DFT results

Q: What does transition-state theory on r2SCAN+rVV10 give for (tert-butyl)(dimethylamino)dimethylsilane adsorbed on amorphous HfO2 with 6.7 OH per nm² (1.19 nm² cell, gas at 10 Pa) (remark: not checked against measurements; one patch of a glass that a learned potential made)?
A: The common logarithm of the fraction of sites occupied by the intact molecule at equilibrium at 250 °C, disregarding reactions is -4.7.

Task: estimate the transition-state theory on optB88-vdW//r2SCAN+rVV10 result for MoCl5 adsorbed on a full inhibitor layer of butanoic acid (bound by nPrCOOH + NH2* → C4H7O2* + NH3; 4.3 per nm²) on amorphous Si₃N₄ surface with 4.3 NH₂ nm⁻² and 4.3 NH nm⁻² (10 Pa gas pressure, 1.16 nm² cell) (remark: not checked against measurements; its electronic state is in doubt; one patch of a glass that a learned potential made; the slab has a lower form; with estimated vibrations).
Answer: common logarithm of the fraction of sites occupied by the intact molecule at equilibrium at 400 °C, disregarding reactions -7.2

Q: What does transition-state theory on r2SCAN+rVV10 give for WCl5 adsorbed on a full inhibitor layer of acetic acid (bound by AcOH → C2H3O2* + ½ H2; 7.4 per nm²) on bare W(110) surface (10 Pa gas pressure, 1.48 nm² cell) (remark: not checked against measurements; the adsorbed precursor is ionized, so this holds only at about one per cell; with estimated vibrations)?
A: The common logarithm of the fraction of sites occupied by the intact molecule at equilibrium at 400 °C, disregarding reactions is -4.1.

Task: estimate the transition-state theory on r2SCAN+rVV10 result for MoO2Cl2 adsorbed on a full inhibitor layer of trimethylamine (bound by NMe3 → C3H8N* + ½ H2; 3.3 per nm²), less one molecule per cell, on bare Mo(110) surface (10 Pa gas pressure, 1.54 nm² cell) (remark: not checked against measurements; a better pose may have been missed; its electronic state is in doubt; with estimated vibrations).
Answer: common logarithm of the fraction of sites occupied by the intact molecule at equilibrium at 400 °C, disregarding reactions 0.0

Task: estimate the transition-state theory on r2SCAN+rVV10 result for bis(cyclopentadienyl)ruthenium adsorbed on a full inhibitor layer of (dimethylamino)trimethylsilane (bound by SiMe3(NMe2) + H* → SiC3H9* + C2H7N; 2.8 per nm²) on amorphous SiO₂ surface bearing 4.1 OH groups per nm² (10 Pa gas pressure, 1.45 nm² cell) (remark: not checked against measurements; one patch of a glass that a learned potential made; the slab has a lower form; with estimated vibrations).
Answer: common logarithm of the fraction of sites occupied by the intact molecule at equilibrium at 250 °C, disregarding reactions -8.0

Q: What does transition-state theory on optB88-vdW//r2SCAN+rVV10 give for tricarbonyl(trimethylenemethane)ruthenium adsorbed on a full inhibitor layer of 3-hexyne (bound by hexyne → C6H9* + ½ H2; 3.2 per nm²) on bare Ru(0001) (1.57 nm² cell, gas at 10 Pa) (remark: not checked against measurements; with estimated vibrations)?
A: The common logarithm of the fraction of sites occupied by the intact molecule at equilibrium at 250 °C, disregarding reactions is -9.4.

Task: estimate the transition-state theory on HSE06-D3(BJ)//r2SCAN+rVV10 result for MoCl5 adsorbed on a full inhibitor layer of bis(dimethylamino)dimethylsilane (bound by SiMe2(NMe2)2 + H* → SiC4H12N* + C2H7N; 1.8 per nm²), less one molecule per cell, on amorphous Al₂O₃ surface bearing 7.2 OH groups per nm² (10 Pa gas pressure, 1.11 nm² cell) (remark: not checked against measurements; one patch of a glass that a learned potential made; the slab has a lower form; with estimated vibrations).
Answer: common logarithm of the fraction of sites occupied by the intact molecule at equilibrium at 400 °C, disregarding reactions -0.5

Task: estimate the transition-state theory on optB88-vdW//r2SCAN+rVV10 result for tricarbonyl(trimethylenemethane)ruthenium adsorbed on a full inhibitor layer of ethanol (bound by EtOH + OH* → C2H5O* + H2O; 5.6 per nm²), less one molecule per cell, on Cu₂O(100) with 5.6 bridging OH per 100 Å² (model for the native oxide on copper) (10 Pa gas pressure, 1.43 nm² cell) (remark: not checked against measurements; with estimated vibrations).
Answer: common logarithm of the fraction of sites occupied by the intact molecule at equilibrium at 250 °C, disregarding reactions -6.9

Task: estimate the transition-state theory on rev-vdW-DF2//r2SCAN+rVV10 result for MoO2Cl2 adsorbed on TiN(111) slab with NH groups filling all the positions that would continue the N sublattice (10 Pa gas pressure, 0.93 nm² cell) (remark: not checked against measurements; crowded by its periodic images; the adsorbed molecule is an ion).
Answer: common logarithm of the fraction of sites occupied by the intact molecule at equilibrium at 250 °C, disregarding reactions -4.1

Q: What does transition-state theory on optB88-vdW//r2SCAN+rVV10 give for tetrakis(dimethylamido)hafnium adsorbed on a full inhibitor layer of ethanethiol (bound by EtSH → C2H5S* + ½ H2; 6.1 per nm²), less one molecule per cell, on bare Cu(111) surface (10 Pa gas pressure, 1.48 nm² cell) (remark: not checked against measurements; with estimated vibrations)?
A: The common logarithm of the fraction of sites occupied by the intact molecule at equilibrium at 250 °C, disregarding reactions is -6.9.

Q: What does transition-state theory on optB88-vdW//r2SCAN+rVV10 give for tricarbonyl(trimethylenemethane)ruthenium adsorbed on a full inhibitor layer of butylphosphonic acid (bound by BuPO3H2 + H* → PC4H10O3* + H2; 5.1 per nm²) on 2×1-reconstructed Si(100) with both atoms of each dimer terminated by one H apiece (10 Pa gas pressure, 1.18 nm² cell) (remark: not checked against measurements; with estimated vibrations)?
A: The common logarithm of the fraction of sites occupied by the intact molecule at equilibrium at 250 °C, disregarding reactions is -7.5.

Task: estimate the transition-state theory on r2SCAN+rVV10 result for bis(dimethylamino)dimethylsilane adsorbed on amorphous TiO₂ surface bearing 4.1 OH groups per nm² (10 Pa gas pressure, 1.46 nm² cell) (remark: not checked against measurements; one patch of a glass that a learned potential made).
Answer: common logarithm of the fraction of sites occupied by the intact molecule at equilibrium at 250 °C, disregarding reactions -4.6

Q: What does transition-state theory on rev-vdW-DF2//r2SCAN+rVV10 give for aniline adsorbed on bare Co(0001) surface (10 Pa gas pressure, 0.84 nm² cell) (remark: this method missed its lab check on desorption)?
A: The common logarithm of the fraction of sites occupied by the intact molecule at equilibrium at 250 °C, disregarding reactions is 0.0.